| Crystal | Case | Method | Remark | Al 2p3/2 binding energy shift relative to the substrate peak [eV] |
|---|---|---|---|---|
| Al2O3(0001) (α phase, clean surface) | surface Al atom (bonded to 3 O, and to Cl of the adsorbate; 0.4 Å above the adsorbate-free surface's top heavy atom) beside reacted Si2Cl6 (split into Cl5Si2 (on Al and O) and Cl (on Al)), coverage 0.73 per nm² | HSE06 ΔSCF on r2SCAN+rVV10 geometries | its lab check passed, but had no case like this; other products may be lower | 0.68 |